Al4NP2As (Amm2) was studied in PBEsol, where its lowest Γ-point phonon frequency excluding acoustic modes (imaginary reported as negative) equals 70.40 cm^-1.

HgMg3S2Te2 (R3m) was studied in r2SCAN, where its lowest Γ-point phonon frequency excluding acoustic modes (imaginary reported as negative) equals 21.67 cm^-1.

ZnNi2In (Pmm2) (on the lattice of ZnPt2In) was studied in PBEsol, where its lowest Γ-point phonon frequency excluding acoustic modes (imaginary reported as negative) equals 34.58 cm^-1.

Within r2SCAN, Ca1 Hf1 Sb2 (R3m) is found to have a lowest Γ-point phonon frequency excluding acoustic modes (imaginary reported as negative) of 101.3 cm^-1.

wolframite-type NiMoO$_{4}$ ((010) plane strained biaxially by -2%) was studied in r2SCAN (remark: not the ground state), where its lowest Γ-point phonon frequency excluding acoustic modes (imaginary reported as negative) equals 114.0 cm^-1.

Ca2 Cu1 O3 (Immm) (under uniaxial strain of +1% in the [001] direction) was studied in r2SCAN, where its lowest Γ-point phonon frequency excluding acoustic modes (imaginary reported as negative) equals 163.8 cm^-1.

Within LDA, Pb1 S2 Sr1 (R$\bar{3}$m) is found to have a lowest Γ-point phonon frequency excluding acoustic modes (imaginary reported as negative) of 72.27 cm^-1.

As1 Ga3 In1 N1 P2 (Pmm2) (under biaxial strain of +3% in the (001) plane, other dimensions fixed) was studied in r2SCAN, where its lowest Γ-point phonon frequency excluding acoustic modes (imaginary reported as negative) equals 80.31 cm^-1.

Within SevenNet-0 (machine-learned potential), Ge1 Ru1 Zr2 (P2$_{1}$/m) (constrained to the Zr$_{2}$CoGe lattice) is found to have a lowest Γ-point phonon frequency excluding acoustic modes (imaginary reported as negative) of 65.47 cm^-1.

IrCuZnSn (I-4m2) was studied in PET-OMAD-S (machine-learned potential), where its lowest Γ-point phonon frequency excluding acoustic modes (imaginary reported as negative) equals 99.24 cm^-1.

Within r2SCAN, Cd1 Ga4 P4 S1 (R3m) is found to have a lowest Γ-point phonon frequency excluding acoustic modes (imaginary reported as negative) of 44.00 cm^-1, a mean electronic dielectric constant ε$_{∞}$ of 8.624 and an isotropically averaged refractive index n(λ → ∞) of 2.937.

Cd1 F1 O2 Sb1 (P2$_{1}$/m) was studied in rVV10, where its lowest Γ-point phonon frequency excluding acoustic modes (imaginary reported as negative) equals -35.78 cm^-1.

Pt1 Ta1 (P4/nmm) ((100) plane strained biaxially by -1.5%) was studied in HSE06, where its lowest Γ-point phonon frequency excluding acoustic modes (imaginary reported as negative) equals 119.5 cm^-1.

In2 Mg1 (I4/mcm) was studied in SevenNet-l3i5 (machine-learned potential), where its lowest Γ-point phonon frequency excluding acoustic modes (imaginary reported as negative) equals 30.41 cm^-1.

H4 K1 Pt2 Rb3 (P$\bar{4}$m2) was studied in r2SCAN+D3(BJ)-ATM, where its lowest Γ-point phonon frequency excluding acoustic modes (imaginary reported as negative) equals 36.21 cm^-1, its mean electronic dielectric constant ε$_{∞}$ equals 3.263, its isotropically averaged refractive index n(λ → ∞) equals 1.806 and its birefringence Δn (n$_{e}$ − n$_{o}$) equals -0.014.

Within r2SCAN, HfNiBi (F-43m) is found to have a lowest Γ-point phonon frequency excluding acoustic modes (imaginary reported as negative) of 134.5 cm^-1.

wolframite-type GaTaO$_{4}$ (P2/c) (under uniaxial strain of +1% in the [100] direction) was studied in PBEsol, where its lowest Γ-point phonon frequency excluding acoustic modes (imaginary reported as negative) equals 113.1 cm^-1, its mean electronic dielectric constant ε$_{∞}$ equals 5.081 and its isotropically averaged refractive index n(λ → ∞) equals 2.254.

Mo1 S2 Se6 W3 (P3m1) ((0001) plane strained biaxially by +1.5%) was studied in GFN1-xTB (tight binding) (remark: doubtful: it relaxed to a cell whose proportions differ from the given one's by over 8%), where its lowest Γ-point phonon frequency excluding acoustic modes (imaginary reported as negative) equals 14.07 cm^-1.

Within PET-MAD-S 1.6 (machine-learned potential), Mg1 N1 Sc1 Zr2 (P4/mmm) is found to have a lowest Γ-point phonon frequency excluding acoustic modes (imaginary reported as negative) of 184.5 cm^-1.

Within Stillinger-Weber (force field), Cd2 Hg1 Se4 Zn1 (P3m1) is found to have a lowest Γ-point phonon frequency excluding acoustic modes (imaginary reported as negative) of 39.93 cm^-1.

Rh2Al2Sn (P-3m1) was studied in HSE06, where its lowest Γ-point phonon frequency excluding acoustic modes (imaginary reported as negative) equals 125.3 cm^-1.

Ca1 Ga3 Li1 Ru1 (R3m) was studied in PBEsol, where its lowest Γ-point phonon frequency excluding acoustic modes (imaginary reported as negative) equals 107.0 cm^-1.

S3 Te1 Zn4 (R3m) was studied in PET-OMAD-S (machine-learned potential), where its lowest Γ-point phonon frequency excluding acoustic modes (imaginary reported as negative) equals 39.74 cm^-1.

Within r2SCAN, O2 Sb1 Y2 (I4/mmm) is found to have a lowest Γ-point phonon frequency excluding acoustic modes (imaginary reported as negative) of 67.72 cm^-1.